Calculated properties

DFT-HSE06 gives La on Zr's site next to W on Hf's site in HfZrO4 (space group Pc) (polar orthorhombic phase, Hf and Zr in alternate (001) planes, charge -1, spin 1, about C1 symmetry, nucleus: W with 7 O at 1.93 to 2.26 Å, part of the defect and with the most spin) (remark: transition-metal guests' couplings missed their lab check; the orbital term is left out, and may be large; the isotropic part lacks core polarization; in a test radical the isotropic part was over 25% off the all-electron value) an anisotropic ¹⁸³W hyperfine coupling constant b (A∥ = a + 2b) of 9.46 MHz. r2SCAN+rVV10 predicts that the etch step (*N)SiF3 + HF(g) + H2O(g) → *NH + H2O(g) + SiF4(g) (HF breaking the last Si-N back bond, with H2O as the proton's relay; once the site has reacted with 2 HF) on (0001) face of beta-Si3N4 carrying 6.0 OH and 6.0 NH groups per square nanometer (cell area 1.50 nm²) (remark: this method missed its lab check on barriers; the reference surface relaxed to a lower form; the surface is metastable, as it has a lower form) has an energy of the transition state with respect to the infinitely separated reactants of 0.00 eV and a transition-state energy relative to the adsorbed products of 1.68 eV. DFT-PBEsol gives the band of the umbrella of CH3 bonded to N (6 modes per cell) at the reacting site after the step Ge-O-H* + Hf(NMe2)4 → Ge-O-Hf(NMe2)3* + HNMe2 (earlier: GeCl4 binds at O-H and loses Cl as HCl, then H2O replaces the grafted group's Cl with OH, releasing HCl (three times)) on SiO2(101) (α-cristobalite, 4.9 single silanols/nm²) (1.6 nm² surface cell) (remark: not checked against measurements; the product may have lower forms; rough, from few k-points) an IIR per cell (in-plane, x + y) of 13 km/mol. ωB97X-D3(BJ) predicts that gaseous TiCl3(Me-amd)⁺ (doublet, cation of: trichloro(N,N'-dimethylacetamidinato)titanium) has a maximum Hirshfeld spin population on a single Cl atom of 0.01 and a Hirshfeld spin population on the N,N'-dimethylacetamidinato ligand of 0.98.